Calculated properties

Compound & Symmetry & System & Theory & Remark & Result \\
\hline
GaPbIO$_{6}$ & P312 & -0.5% isotropic strain within the (0001) plane & G0W0+BSE & - & lowest direct exciton binding energy 0.540 eV; photon energy of the first optically allowed exciton resonance 4.358 eV; BSE refractive index at 589 nm 2.009 \\
B$_{4}$N$_{2}$PAs & P3m1 & - & hybrid DFT (HSE06) & - & computed band-gap energy 0.70 eV \\
CuZnAs & P63mc & +0.8% biaxial strain in the (11-20) plane & DFT (LDA) & - & computed band-gap energy 0.00 eV \\
Ag$_{2}$In$_{4}$Ni$_{2}$BiSb$_{3}$ & C2 & - & DFT-PBEsol & - & near-Fermi-level density of states (DOS, window half-width ≈ 0.4 eV) 0.460 states/eV per atom \\
LiCdAs & R-3m & - & rev-vdW-DF2 & - & min. optical phonon freq. at Γ (imag. as negative) 32.05 cm⁻¹ \\
chalcopyrite AuInS$_{2}$ & - & - & HSEsol+SOC & - & V/N 23.2 A^3/atom \\
Mo$_{2}$CuAl & P4/mmm & - & SOGGA11 & without LO-TO splitting & top zone-centre optical mode 302 cm⁻¹ \\
LaFeMnSi2 & I-4m2 & - & MACE-MPA-0 (machine-learned potential) & - & ΔH$_{f}$ -0.59 eV per atom \\